Simulation summary

rhombohedral InAlZnO4 [R3m] by DFT (PBE) → a-axis length 3.294 angstrom, lattice parameter c 25.96 angstrom, ρ_calc 5.537 g cm⁻³, average nearest-neighbor distance 1.969 angstrom, average bond length from Al to its 5 closest atoms 1.900 angstrom